1. Al5As2Sb3 in I-4m2, -1% biaxial strain in the (001) plane: r2SCAN meta-GGA (remark: without LO-TO splitting) ω_max(Γ) 367 cm-1
2. Cs4SiCN4 in #12: GGA-PBEsol effective mass of electrons 0.59 m₀
3. ordered In0.25Al0.75P0.5Sb0.25As0.25 in #38, at 6 GPa: PET-MAD-S 1.6 (machine-learned potential) (remark: without LO-TO splitting) ω_max(Γ) 438 cm-1
4. Ti3TaAl4 in C2/m: PET-OMAD-S (machine-learned potential) Hill shear modulus 68.09 GPa, E_VRH 170.9 GPa, Poisson's ratio (Voigt–Reuss–Hill average) 0.255, longitudinal wave speed cL in a polycrystal 6.050 km s⁻¹, transverse acoustic velocity vT in polycrystalline form 3.469 km s⁻¹, θD from the mean sound velocity 456.6 K